## reaction N2H4* → 2 NH2* on Mo(110) precovered with 1.7 PhEt per nm², 1.75 nm² cell, PhEt: ethylbenzene
RPBE//rev-vdW-DF2 results
remark: the search may have missed a lower arrangement of the layer
transition-state energy relative to the adsorbed reactant: 0.24 eV
reverse activation energy relative to the separately adsorbed products: 2.91 eV

## reaction chain-C6* → CCCC* + C2* on Ni-terminated δ-Ni2Si(100) (axes b < a < c), chain-C6: a chain of bare carbon atoms
r2SCAN+rVV10//rev-vdW-DF2 results
remark: the same calculation in rev-vdW-DF2 missed its lab check
transition-state energy relative to the adsorbed reactant: 1.29 eV

## the reaction CH3NH2* → CH2NH2* + H* on Al/Ir-terminated IrAl(110)
optB88-vdW//rev-vdW-DF2 results
remark: the same calculation in rev-vdW-DF2 missed its lab check
transition-state energy relative to the adsorbed reactant: 0.94 eV
Ea,app (from the gas-phase reactant): -0.17 eV

## decomposition of surface-bound SiH2 to surface-bound SiH and hydrogen adatom on Ru(10-15)
r2SCAN+rVV10//rev-vdW-DF2 results
remark: the same calculation in rev-vdW-DF2 missed its lab check
transition-state energy relative to the adsorbed reactant: 0.05 eV

## Hf(NH2)Br(a) → Hf(NH)Br(a) + H(a) on HfN(100)-Hf/N
optB88-vdW//rev-vdW-DF2 results
remark: the same calculation in rev-vdW-DF2 missed its lab check; the program warned about an electronic state; the barrier may be too low, as DFT didn't follow the whole path
transition-state energy relative to the adsorbed reactant: 0.82 eV

## the reaction CFC(O)O* → CC(O)O* + F* on Ir(111)
rev-vdW-DF2 results
remark: this method missed its lab check
transition-state energy relative to the adsorbed reactant: 0.57 eV

## the reaction Co(EtCp)* → Co* + (EtCp)* on Al/Co-terminated CoAl(110)
RPBE//rev-vdW-DF2 results
remark: may include the slab's own magnetism; DFT didn't follow the whole path
transition-state energy relative to the adsorbed reactant: 1.77 eV

## scission of surface-bound Al(CH2CHCH2)(C2H5)2 into surface-bound Al(C2H5)2 and CH2CHCH2 on the Al/Ni termination of NiAl(110)
RPBE//rev-vdW-DF2 results
remark: the reactant is unbound in this method, so this means little
transition-state energy relative to the adsorbed reactant: 0.00 eV

## splitting of adsorbed SiH4 into adsorbed SiH3 and one hydrogen adatom on the silicon-terminated (10-11) plane of hexagonal MoSi2
RPBE//rev-vdW-DF2 results
remark: the saddle is mainly another motion than the bond's breaking; the reactant is unbound in this method, so this means little
transition-state energy relative to the adsorbed reactant: 0.38 eV

## the reaction CH3O* → CH3* + O* on Ni/Si-terminated NiSi(111)
rev-vdW-DF2 results
remark: this method missed its lab check
transition-state energy relative to the adsorbed reactant: 1.57 eV

## dissociation of Ni(CH3C(O)CHC(CH2)O)* into Ni* and CH3C(O)CHC(CH2)O* on Si-terminated NiSi2(111)
rev-vdW-DF2 results
remark: this method missed its lab check; the saddle has no imaginary mode on a rigid slab; the surface itself rearranges; the barrier may be too low, as DFT didn't follow the whole path; an earlier saddle may be higher
transition-state energy relative to the adsorbed reactant: 0.98 eV

## decomposition of surface-bound CH3CHCH2 to surface-bound CH2CHCH2 and hydrogen adatom on Rh(111)
optB88-vdW//rev-vdW-DF2 results
remark: the same calculation in rev-vdW-DF2 missed its lab check
transition-state energy relative to the adsorbed reactant: 0.44 eV
Ea,app (from the gas-phase reactant): -0.82 eV

## surface decomposition of SiClI3* to SiI3* + Cl* on the Si termination of NbSi2(10-12)
optB88-vdW//rev-vdW-DF2 results
remark: the same calculation in rev-vdW-DF2 missed its lab check; the path may rise further; only an estimate, as no saddle converged
transition-state energy relative to the adsorbed reactant: 0.16 eV
Ea,app (from the gas-phase reactant): -0.74 eV

## Al(CH3CH(CH3)O)Cl* → AlCl* + CH3CH(CH3)O* on the Al-terminated Al3Ti(110) surface
r2SCAN+rVV10//rev-vdW-DF2 results
remark: the same calculation in rev-vdW-DF2 missed its lab check; the saddle has no imaginary mode on a rigid slab
transition-state energy relative to the adsorbed reactant: 0.74 eV

## loss of one O atom from adsorbed OSiO to the surface, forming SiO* and O*, on Si-terminated TiSi2 (C54) (111)
rev-vdW-DF2 results
remark: this method missed its lab check; the surface itself rearranges
transition-state energy relative to the adsorbed reactant: 0.51 eV

## elementary step cyclo[CH(SiI2)CHCHCHCH]_ads → cyclo[CH(SiI)CHCHCHCH]_ads + I_ads at the Si-terminated Mo3Si(110) surface
RPBE//rev-vdW-DF2 results
transition-state energy relative to the adsorbed reactant: 0.23 eV

## reaction MoH2Cp2* → MoH2(Cp)* + (Cp)* on Mo/N-terminated β-Mo2N(001)
r2SCAN+rVV10//rev-vdW-DF2 results
remark: the same calculation in rev-vdW-DF2 missed its lab check; it probably has a faster way to split
transition-state energy relative to the adsorbed reactant: 0.13 eV
Ea,app (from the gas-phase reactant): -4.12 eV

## decomposition of surface-bound CH2NC to surface-bound CH2 and CN on silicon-terminated CoSi2(111)
rev-vdW-DF2 results
remark: this method missed its lab check
transition-state energy relative to the adsorbed reactant: 1.06 eV

## WOCl3(a) → WOCl2(a) + Cl(a) on the Si-terminated (112) face of the tetragonal polymorph of WSi2
RPBE//rev-vdW-DF2 results
remark: the surface itself rearranges
transition-state energy relative to the adsorbed reactant: 0.05 eV

## reaction Ti(CH3CH(CH3)O)N* → Ti(CH3CH(CH3)O)* + N* on N/Ti-terminated TiN(100)
r2SCAN+rVV10//rev-vdW-DF2 results
remark: the same calculation in rev-vdW-DF2 missed its lab check
transition-state energy relative to the adsorbed reactant: 3.47 eV

## surface decomposition of TaCl5* to TaCl4* + Cl* on the Al termination of Al3Ta(110)
rev-vdW-DF2 results
remark: this method missed its lab check; the program warned about an electronic state
transition-state energy relative to the adsorbed reactant: 0.28 eV
Ea,app (from the gas-phase reactant): -2.02 eV

## elementary step SiClF2* → SiClF* + F* on the Si-terminated (011) surface of MnP-type RhSi (axes b < a < c)
rev-vdW-DF2 results
remark: this method missed its lab check
transition-state energy relative to the adsorbed reactant: 0.24 eV

## the reaction Al(CH3CH(CH2)CH3)(CH2CHCH2)* → Al(CH2CHCH2)* + CH3CH(CH2)CH3* on Al/Rh-terminated RhAl(110)
rev-vdW-DF2 results
remark: this method missed its lab check
transition-state energy relative to the adsorbed reactant: 0.85 eV

## the reaction HCN* → CH* + N* on Si-terminated TaSi2(10-12)
RPBE//rev-vdW-DF2 results
transition-state energy relative to the adsorbed reactant: 0.86 eV
Ea,app (from the gas-phase reactant): -0.39 eV